DFT results

PBE gives zinc manganite [Imma] (+0.5% equibiaxial strain in (001)) a max. atomic spin moment m_s of 4.076 μB.